Calculated properties

* H2(ads) on O-precovered Ru(10-15) with an O areal density of 8.9 × 10^14 cm⁻², surface cell area 1.35 nm²: rev-vdW-DF2 (remark: this method missed its lab check on clean surfaces; it may split as it lands; the search may have missed a lower arrangement of the layer) ΔE_ads relative to the clean surface (positive = weaker adsorption) 0.40 eV
* ScAl7N8 [No. 8], iron substituting for scandium, ordered phase of the alloy: DFT (r2SCAN) Fe local moment for q = 0 (PAW sphere) 3.88 Bohr magnetons, Fe local moment for q = -1 (PAW sphere) 3.40 Bohr magnetons
* amorphous In-Ga-Zn oxide (In:Ga:Zn = 1:1:2), 11 O atoms (those within 4 Å of the defect) at an O vacancy (charge +2; the missing O was bonded to 1 In and 2 Ga; nearest metals In at 2.2 Å, Ga at 3.0 Å, Ga at 3.0 Å, Zn at 3.1 Å and Ga at 3.4 Å): DFT (r2SCAN) (remark: not checked against measurements; a learned potential made the glass; without the cell's charged background, about 0.2 eV higher per unit of positive charge) average O 1s XPS binding-energy shift (initial-state approximation, referenced to the same atoms without the defect) 0.23 eV
* magnesium oxide (MgO), bromine substituting for oxygen: DD-RSH-CAM Br–Mg nearest-neighbour bond length for charge +1 2.37 angstrom, Δr(Br) from the lattice site, q = +1 0.00 angstrom
* Ru(0001)/β-Si3N4(0001) CSL heterointerface containing Zr, solute replacing Ru, d = 0.9 Å from the interface plane, solute density 1/1.58 nm⁻², coincidence cell 25:3, twist 30°, ε(Si3N4) = 2.6%, 2.6%: DFT (r2SCAN) (remark: not checked against measurements; an idealized interface, with no sites tried inside the Si3N4) segregation energy from substitutional solution in bulk ruthenium (negative when the solute is bound) -1.70 eV
* monoclinic ZrO2 (P21/c) alloyed with Ti at 6.25% of the metal sites, polar-phase (001) in-plane lattice, ε∥ = +3%, this phase in its lowest-energy epitaxial orientation, single quasirandom Zr30Ti2O64 supercell: r²SCAN+rVV10 (remark: not checked against measurements) ΔE vs. polar Pca21 film -88.3 meV per formula unit
* gas-phase fragmentation of GaI⁺ to I⁺ and neutral Ga: ωB97M-V//ωB97X-D3(BJ) (remark: not checked against measurements; the ion may have a lower form) reaction energy for dissociation at 0 K 4.59 eV
* gas-phase reaction SiI3OCH3 → SiIOCH3 + I2: CCSD(T)//PBE0-D3(BJ) (remark: the same calculation in ωB97M-V missed its lab check on main-group barriers) activation enthalpy of an individual reaction step at 298 K 305.8 kJ/mol
* methylated a-SiO2 slab modeling SiOCH, bearing 2.8 Si-CH3 groups and 1.4 OH groups per nm², butyltrihydroxysilane adsorbed, lateral cell area 1.45 nm², under 10 Pa of gas: transition-state theory on optB88-vdW//r²SCAN+rVV10 (remark: not checked against measurements; one patch of a glass that a learned potential made; the slab may have a lower form) log10 of the fractional coverage of physisorbed or chemisorbed intact molecules in equilibrium with the gas at 250 °C, not counting reactions -3.4
* MoF2(ads) → MoF(ads) + F(ads) on Mo(110) at an I precoverage of 6.2 nm⁻², surface cell area 1.12 nm²: harmonic transition-state theory on RPBE//rev-vdW-DF2 (remark: the saddle has no imaginary mode on a rigid slab) lg(k_fwd/s⁻¹) at 200 °C 7.3, lg(k_fwd/s⁻¹) at 300 °C 8.3, lg(k_fwd/s⁻¹) at 400 °C 9.0, log10(k_rev/s⁻¹) at 300 °C, per site at unit coverages 6.9
* amorphous TiO2 with 4.1×10¹⁴ OH/cm², reaction O-H* + SiMe2(NMe2)2 → O-SiMe2(NMe2)* + HNMe2 (SiMe2(NMe2)2 = bis(dimethylamino)dimethylsilane), 1.46 nm² supercell: r²SCAN+rVV10 (remark: one patch of a glass that a learned potential made; the saddle may be that of another motion) qB(reacting O, TS) from Bader charge analysis -0.98 e, qB(reacting H, TS) from Bader charge analysis 0.45 e, qB(reacting Si, TS) from Bader charge analysis 3.04 e, qB(reacting N, TS) from Bader charge analysis -1.28 e
* initially adsorbate-free monoclinic ZrO2(-111) after uptake of 1.5 HCl per nm², removal of one surface atom as H2O(g), 1.33 nm² surface cell: r²SCAN+rVV10 (remark: not checked against measurements; an upper bound) energy of removal at the most favourable site found, using surface ligands where any are needed 2.55 eV